Computed values

At the r2SCAN+rVV10 level, NaCl-type erbium antimonide shows a plasma frequency of 2.47 eV, a rms Fermi velocity of 7.70 ×10⁵ m/s and a resistivity times mean free path of 63.3 ×10⁻¹⁶ Ω m². According to DFT (r2SCAN), Rh2CoV3 [#65] has an electrons per atom (filled shells, V 3d) of 3.9, a band centre from the Fermi level (filled shells, V 3d) of -2.01 eV, an electrons per atom (filled shells, Co 3d) of 7.8, a band centre from the Fermi level (filled shells, Co 3d) of -2.33 eV, an electrons per atom (filled shells, Rh 4d) of 8.2 and a band centre from the Fermi level (filled shells, Rh 4d) of -3.34 eV. At the DFT (r2SCAN) level, PtNi2 [#141] shows a site moments (Pt) of 0.35 μB. At the DFT (r2SCAN) level, Gd4C2Br3 [#62] shows a reflectance (450 nm) of 23 %, a reflectance (550 nm) of 22 %, a reflectance (633 nm) of 24 % and a reflectance (650 nm) of 24 %. According to r2SCAN+rVV10, Ta4GaTe6Se2 [#44] has an other spins edge below the valence band top of 0.29 eV and an other spins edge above the conduction band bottom of 0.02 eV. At the DFT (r2SCAN) level, PtPdGe2 [#31] shows an electrons per atom (filled shells, Pd 4d) of 9.2, a band centre from the Fermi level (filled shells, Pd 4d) of -4.06 eV, an electrons per atom (filled shells, Pt 5d) of 8.9, a band centre from the Fermi level (filled shells, Pt 5d) of -4.28 eV, an electrons per atom (filled shells, Ge 4s) of 1.5 and a band centre from the Fermi level (filled shells, Ge 4s) of -9.19 eV. According to DFT (r2SCAN), Al12La [#139] has a mean Bader charge (La) of 1.31 e and a mean Bader charge (Al) of -0.11 e. According to DFT (r2SCAN), RhCa3Ge3 [#63] has a nearest neighbours (Rh–Ge) of 2.55 Å, a nearest neighbours (Ge–Ge) of 2.63 Å and a nearest neighbours (Ca–Ge) of 3.03 Å. At the DFT (r2SCAN) level, Cu2MgSrSi2 [#164] shows an elastic constant (C11) of 180 GPa, an elastic constant (C12) of 41.4 GPa, an elastic constant (C13) of 38.0 GPa, an elastic constant (C33) of 112 GPa, an elastic constant (C44) of 41.4 GPa and an elastic constant (C14) of 10.0 GPa. At the DFT (r2SCAN) level, IrSc2 [#227] shows a reflectance (450 nm) of 52 %, a reflectance (550 nm) of 56 %, a reflectance (633 nm) of 54 % and a reflectance (650 nm) of 53 %. According to r2SCAN+rVV10, PbThF6 [P2/c] has a hole density of states mass of 2.1 m_e, an effective density of valence states at 300 K of 7.7e+19 per cm³ and a distance to the next valence band of 0.16 eV. According to r2SCAN+rVV10, K3FeS3 [P21/c] has an energy above hull of 0.0 meV/atom, a cohesive energy of 3.62 eV/atom and a density of 2.39 g/cm³. According to r2SCAN+rVV10, Rb5PuO4 [P-1] has a mean Bader basin volume (Rb) of 34.9 Å³, a mean Bader basin volume (Pu) of 17.2 Å³ and a mean Bader basin volume (O) of 17.6 Å³. At the DFT (r2SCAN) level, In3Ni2La [#191] shows a width of hyperbolic range of 0.00 eV and a mean interband ε2 from 800 to 2500 nm of 41. According to DFT (r2SCAN), Au3Pd2La3 [#63] has a states at the Fermi level of 0.51 per eV per atom. At the DFT (r2SCAN) level, Mn2Co2GeSi [Pmc21] shows a mean Bader charge (Mn) of 0.74 e, a mean Bader charge (Co) of -0.55 e, a mean Bader charge (Ge) of -0.42 e and a mean Bader charge (Si) of 0.04 e. According to DFT (r2SCAN), Sc8As4Se3 [C2/m] has an elastic constant (C11) of 188 GPa, an elastic constant (C12) of 28.5 GPa, an elastic constant (C13) of 30.3 GPa, an elastic constant (C22) of 183 GPa, an elastic constant (C23) of 32.3 GPa and an elastic constant (C33) of 182 GPa. At the r2SCAN+U level, NpAg3F8 [#139] shows a unscreened plasma energy of free electrons of 0.89 eV, a least unscreened plasma energy over polarisations of 0.31 eV, a lowest plasmon of 1.01 eV, a width of clear window above plasmon of 5.28 eV, a sunlight absorbed by an opaque piece of 87 % and a daylight through a 10 nm film of 97 %. At the hybrid DFT (HSE06) level, NbPaSrO6 [#163] shows a computed least direct gap of 5.09 eV, a computed band gap with spin-orbit coupling of 4.74 eV and a computed least direct gap with spin-orbit coupling of 4.82 eV. According to DFT (r2SCAN), AlNa3P2 [#72] has an elastic constant (C44) of 14.1 GPa, an elastic constant (C55) of 23.3 GPa and an elastic constant (C66) of 26.0 GPa. According to r2SCAN+rVV10, HgAgCs2Cl6 [#139] has a distance to the next valence band of its spin of 0.51 eV. At the DFT (r2SCAN) level, Eu2Zn2P3 [C2/m] shows a bulk modulus of 66 GPa. At the DFT (r2SCAN) level, Al2MgCa2Si3O12 [#1] shows an elastic constant (C45) of -0.8 GPa, an elastic constant (C46) of 1.0 GPa and an elastic constant (C56) of -7.6 GPa. According to DFT (r2SCAN), BiSc2WO8 [Cmmm] has an interband ε2 (3 eV) of 2.2 and an interband ε2 (5 eV) of 4.7. At the r2SCAN+rVV10 level, PdSr3As4 [#71] shows an electrons per atom (filled shells, Pd 4d) of 9.2, a band centre from the Fermi level (filled shells, Pd 4d) of -3.31 eV, an electrons per atom (filled shells, As 4s) of 1.7, a band centre from the Fermi level (filled shells, As 4s) of -10.86 eV, an electrons per atom (filled shells, As 4p) of 4.2 and a band centre from the Fermi level (filled shells, As 4p) of -2.72 eV. At the r2SCAN shifted to the HSE06 gap level, Zn3Rb2SiP4 [#21] shows a refractive index at long wavelengths of 2.69, an electronic permittivity of 7.22, a refractive index at 589 nm of 2.95, a birefringence at long wavelengths of 0.286, a birefringence at 589 nm of 0.431 and an onset of direct absorption at 1 per μm of 2.27 eV. According to DFT (r2SCAN), Sn4AgPt3La2 [#115] has an energy of formation of -0.9 eV per atom. According to DFT (r2SCAN), Ir2Rh4Fe3 [#12] has a mean Bader charge (Fe) of 0.69 e, a mean Bader charge (Rh) of -0.27 e and a mean Bader charge (Ir) of -0.50 e. At the DFT (r2SCAN) level, AgAl4 [Immm] shows an energy of formation of 0.0 eV per atom. At the DFT (r2SCAN) level, InScTl2O6 [#146] shows an electron density of states mass of 0.26 m_e, an effective density of conduction states at 300 K of 3.4e+18 per cm³, a distance to the next conduction band of 2.52 eV, a hole mass of 3.4 m_e, a hole density of states mass of 11 m_e and an effective density of valence states at 300 K of 9e+20 per cm³. According to r2SCAN+rVV10 shifted to the HSE06 gap, C18H20O8P2Pb [C2] has a refractive index at 589 nm (along b) of 1.72, a refractive index at 589 nm (at 21° from c) of 1.78 and a refractive index at 589 nm (at 31° from a) of 1.85. According to DFT (r2SCAN), TiPd2Cu2 [C2/m] has a resistivity times mean free path along worst axis of 15.6 ×10⁻¹⁶ Ω m².